DFT results

CsZnScS3 in Cmcm by DFT-r2SCAN => electronic permittivity 4.99
Ca2CdAs2 in Cmc21 by DFT-r2SCAN => electronic permittivity 9.22